compound  symmetry  system  method  remark  result
orthorhombic TiRu2Ni2Al3  #38  Co-for-Ru substitution (CoRu), Co doping level: 25%  optB86b-vdW  -  average DOS within approximately ±0.4 eV of the Fermi level 0.497 states/eV per atom
VRuCoNi  Pmmm  neutral Co-on-Ru antisite, 32-atom cell  r²SCAN  doubtful  average DOS within approximately ±0.4 eV of the Fermi level 0.631 states/eV per atom; spin polarization near E_F -40.32 %; net spin magnetization integrated over the cell 11.71 μ_B; highest spin magnetic moment among all atomic sites 1.656 μ_B
tetragonal V2Ir9Zn  #123  -  r²SCAN+SOC  -  average DOS within approximately ±0.4 eV of the Fermi level 0.742 states/eV per atom
hexagonal HfN  #194  neutral C in an interstitial position (C_i), 36-atom simulation cell  HSEsol  -  average DOS within approximately ±0.4 eV of the Fermi level 0.196 states/eV per atom
tetragonal AgCu2SbSe4  #121  Hg-for-Ag substitution (HgAg), substituted fraction x = 1/4  r²SCAN  -  average DOS within approximately ±0.4 eV of the Fermi level 0.272 states/eV per atom
triclinic Hf4Zr3C2N5  #1  neutral Hf vacancy defect (VHf) (site 1 of 4), 42-atom simulation cell  mBEEF  -  average DOS within approximately ±0.4 eV of the Fermi level 0.214 states/eV per atom
monoclinic VWAs8  #5  -  LDA  -  average DOS within approximately ±0.4 eV of the Fermi level 0.351 states/eV per atom
cubic HfRu3C  #221  B-for-C substitution (BC), substituted fraction x = 1/8  HSE06  -  average DOS within approximately ±0.4 eV of the Fermi level 0.210 states/eV per atom